DFT results

With r2SCAN molecular dynamics, we obtain for the recoil ejection of Mo from the surface of initially bare Mo(100), then modified (added F: 5.1 per nm²) (kick along the outward normal to the Mo atom, which has 9 Mo-Mo and 1 Mo-F bonds to the surface and lies 1.48 Å below the highest atom, 0.79 nm² cell at 0 K, one trajectory after a recoil of 7.082 eV) an instantaneous Ek of Mo in the surface-normal direction at 15.25 fs of 5.41 eV, an instantaneous Ek of Mo in the surface-normal direction at 32.52 fs of 3.62 eV, an instantaneous Ek of Mo in the surface-normal direction at 51.16 fs of 2.76 eV, an instantaneous Ek of Mo in the surface-normal direction at 74.04 fs of 1.96 eV, an instantaneous Ek of Mo in the surface-normal direction at 103.46 fs of 1.28 eV and an instantaneous Ek of Mo in the surface-normal direction at 136.15 fs of 0.83 eV.